DFT results

| formula | symmetry | case | theory | remark | result |
|---|---|---|---|---|---|
| Mg2Si2As3P | C2 | Si vacancy, in the growth that favours it most | r2SCAN with HSE06 band edges | further charges may be stable | formation energy with Fermi level at valence band top (charge -4) 9.47 eV |
| La2NiRh2 | Cmce | (110) surface, ending in half a plane of Ni over LaRh | r2SCAN | - | surface energy 1.15 J/m² |
| normal spinel MgIn₂S₄ | - | Inᵢ | r2SCAN with HSE06 band edges | further charges may be stable | unpaired electrons (charge +3) 0.00; unpaired electrons (charge +2) 1; unpaired electrons (charge +1) 0.00 |
| Co1 O6 Sr2 Ta1 | Fm3̄m, No. 225 | F_{O} | r2SCAN with HSE06 band edges | - | unpaired electrons (charge +1) 0.00; unpaired electrons (charge 0) 1 |
| orthorhombic Al₂Mo₃O₁₂ | - | Mn_{Mo}, site 8d at 0.15 0.1 0.38 | r2SCAN with HSE06 band edges | - | zero phonon line (hole capture at charge -1) 3.00 eV; relaxation energy (hole capture at charge -1) 0.80 eV; mean phonon energy (hole capture at charge -1) 92 meV; lower bound on the Huang Rhys factor (hole capture at charge -1) 8.7; classical barrier to nonradiative capture (hole capture at charge -1) 1.51 eV; emission peak if radiative (hole capture at charge -1) 2.20 eV |
| Bi2 O2 Se3 Sr2 | C2/m, No. 12 | Ni_{Bi}, in the growth that favours it most | r2SCAN with HSE06 band edges | further charges may be stable | formation energy with Fermi level at valence band top (charge -1) 1.63 eV; formation energy with Fermi level at valence band top (charge -2) 2.96 eV; formation energy with Fermi level at valence band top (charge -3) 4.83 eV |
| Li8 O9 Ta2 | P1̄, No. 2 | v_{Li}, site 2i at 0.45 0.12 0.26 | r2SCAN with HSE06 band edges | - | emission width at 300 K (electron capture at charge 0) 0.83 eV |
| F6 In1 La1 | Fm3̄m, No. 225 | (210) facet, F termination above F and LaInF₂ | r2SCAN | - | surface energy 0.76 J/m² |
| Ge1 La1 | Cmcm, No. 63 | (021) facet, La termination above Ge | r2SCAN | - | tensile surface stress averaged over directions 1.8 N/m |
| Cu | Fm-3m | (100) surface, ending in Cu over Cu | r2SCAN | - | outer atoms move out from slab middle (Cu) -0.03 Å |
| monoclinic ZrO₂ | - | v_{O}–Al_{Zr} complex | HSE06 | - | binding energy (positive if they attract) (Al_Zr(0) + v_O(+2) → Al_Zr–v_O(+2)) 0.98 eV; binding energy (positive if they attract) (Al_Zr(-1) + v_O(+2) → Al_Zr–v_O(+1)) 1.20 eV; binding energy (positive if they attract) (Al_Zr(-1) + v_O(+1) → Al_Zr–v_O(0)) 0.64 eV; binding energy (positive if they attract) (Al_Zr(-1) + v_O(0) → Al_Zr–v_O(-1)) 0.11 eV |
| Zn₃(HPO₄)(SeO₃)₂·H₂O | P1̄, No. 2 | (011) facet, ZnHSe termination above O | r2SCAN | - | tensile surface stress averaged over directions 0.5 N/m |